Calculated properties

According to HSE06@PBE, barium dioxide in Pnma has a calculated smallest direct gap of 5.279 eV.
At the WC level, Ti2CoCu in P4/mmm (remark: doubtful) shows a largest local spin magnetic moment μ_spin of 0.539 Bohr magnetons.
According to LDA (VWN), La3NbO7 in Cmcm has a calculated energy gap of 2.91 eV. Measurements on La3NbO7 (phase not stated) find a band gap of 3.9 eV (powder).
According to PBE, lead(II) titanate in I4/mcm (at 16 GPa) has a lattice parameter a of 5.456 Å, a lattice parameter c of 7.764 Å, a ρ_calc of 8.711 g/cm³, an average nearest-neighbor distance of 2.074 Å, a smallest first-neighbour distance of oxygen of 1.936 Å and a maximum first-shell bond length around oxygen of 1.941 Å. In the lab, PbTiO3 (tetragonal, P4mm) at ambient pressure shows a density of 7.95 g/cm³ (single crystal, 293 K).